PET-OMat-S (machine-learned potential) predicts that Zr3Cr2Cu (space group Cmmm, no. 65) has a formation enthalpy of 0.10 eV per atom.

HSE06 predicts that LiRuC2O6 (space group R-3, no. 148) (remark: without LO-TO splitting) has a highest optical phonon frequency at Γ of 1421 1/cm.

HSE06+D3 gives C4H16B5NO11 (space group P1) (+0.75% biaxial strain in the (001) plane) a theoretical minimum direct band gap of 7.201 eV.

r2SCAN predicts that RuCo3Ag (space group R3m) has a theoretical density of 9.895 g/cc, a nearest-neighbor distance averaged over all atoms of 2.524 Å, a cell parameter a of 2.637 Å, a c lattice constant of 32.24 Å and an average distance from the Ru site to its 12 nearest neighbors of 2.616 Å.

In experiments on unstrained Cu2ZnGeS4 (stannite, I-42m), the band gap is 2.25 eV (300 K, direct). vdW-DF-C09 predicts that stannite-type CZGeS (uniaxial strain ε = +3% along [001]) has a theoretical bandgap of 0.35 eV.

HSE06 predicts that Pt2VMo2Se10 (space group P-3m1) (remark: doubtful: it includes the strain energy of another functional's geometry) has a formation enthalpy of -0.45 eV per atom.

PET-MAD-S 1.6 (machine-learned potential) predicts that Ge4SSeTe2 (space group R3m, no. 160) (R3m site ordering, fraction of unlike pairs = 30%) has a cell volume per atom of 25.2 Å3/atom.

TM predicts that U3ReO12 (space group Im-3m, no. 229) has a largest local spin magnetic moment μ_spin of 0.327 Bohr magnetons.

PBEsol gives Rb2PtBrCl2I (space group Amm2, no. 38) a formation enthalpy of -1.27 eV per atom.

HSE06 gives Pt4Au2Ag3 (space group C2/m) a formation enthalpy of 0.01 eV per atom.

rev-vdW-DF2 gives AuSn4P2 (space group C2/m, no. 12) a cell volume per atom of 26.3 Å3/atom.

HSE12s gives Sr2AgBi (space group P4/mmm, no. 123) (P4/mmm (form 1) before relaxation) a theoretical bandgap of 0.00 eV.

PBEsol gives CoNi5Ge3 (space group Amm2) a theoretical density of 9.177 g/cc, a nearest-neighbor distance averaged over all atoms of 2.370 Å, a cell parameter a of 2.775 Å, a lattice parameter b of 11.35 Å, a c lattice constant of 6.554 Å and an average distance from the Co site to its 11 nearest neighbors of 2.556 Å.

optPBE-vdW predicts that Nb3Si5C8 (space group P3m1) (at 6 GPa) has a cell volume per atom of 11.7 Å3/atom.

LDA (VWN) gives lutetium hafnate (space group C2/m, no. 12) a theoretical minimum direct band gap of 4.210 eV.

PBEsol predicts that Sr3NiBi2O9 (space group P-3m1, no. 164) has a cell volume per atom of 13.7 Å3/atom.

PBEsol predicts that FeCo2Ni2Pt (space group Amm2, no. 38) (Amm2 site ordering, fraction of unlike pairs = 50%) has a cell volume per atom of 11.4 Å3/atom.

PBEsol predicts that dicobalt phosphide (space group Fm-3m, no. 225) has a transverse acoustic velocity v_T in polycrystalline form of 4.021 km s⁻¹ and a Debye characteristic temperature from elastic data of 600.1 K.

PBEsol predicts that Ti2PdAg (space group Fm-3m, no. 225) has an electronic DOS in a window of about ±0.2 eV centered on the Fermi energy of 1.599 states/eV per atom, an avg. Fermi velocity v_F of 2.317 10⁵ m/s, a spin polarization around the Fermi energy of 7.02 % and a largest local spin magnetic moment μ_spin of 0.129 Bohr magnetons.

PBEsol gives WCu7 (space group Fm-3m, no. 225) (constrained to the WCo7 lattice) a net spin moment of 0.00 μ_B/atom.

PBEsol predicts that Ni2GeSe4 (space group Fd-3m, no. 227) has a lowest zone-center optical phonon frequency (negative if imaginary) of 70.96 1/cm.

HSE06 gives Pb3Zn2Se2Te3 (space group R3m, no. 160) a theoretical minimum direct band gap of 1.213 eV.

SCAN predicts that CrFCl2 (space group Immm) (+2% biaxial strain in the (001) plane, other dimensions held) (remark: doubtful) has an electron effective mass m* of 1.24 m_e.

revTPSS gives YIr2Si2 (space group P4/nmm) (-1.2% uniaxial strain along [001]) an electronic DOS in a window of about ±0.2 eV centered on the Fermi energy of 0.487 states/eV per atom.

LDA predicts that Fe6PtPd (space group Fm-3m, no. 225) (uniaxial strain ε = +1.5% along [001]) has a theoretical bandgap of 0.00 eV.

PBEsol gives MgCd2Sc6Ga3 (space group C2/m, no. 12) a formation enthalpy of -0.44 eV per atom.

vdW-DF3-opt1 gives PbSn2Se3 (space group P21/m, no. 11) a theoretical bandgap of 0.00 eV.

r2SCAN predicts that Pt3Ni3Cd2 (space group Pmmm, no. 47) has a cell volume per atom of 14.5 Å3/atom.

SCAN gives Li2Ta2SeTe3 (space group P3m1, no. 156) (under 1 GPa pressure) a harmonic mean of the directional hole effective masses of 0.776 m_e.

PET-OMAD-S (machine-learned potential) gives Ta3Mo5 (space group Imm2, no. 44) a formation enthalpy of -0.14 eV per atom.

HSEsol predicts that Fe3CoMn2 (space group C2/m) (-1.6% biaxial strain in the (001) plane) has an electronic DOS in a window of about ±0.2 eV centered on the Fermi energy of 0.403 states/eV per atom, a spin polarization around the Fermi energy of -51.93 % and a largest local spin magnetic moment μ_spin of 3.443 Bohr magnetons.

HSE06 predicts that Ag2B (space group P63/mmc, no. 194) has a formation enthalpy of 0.86 eV per atom.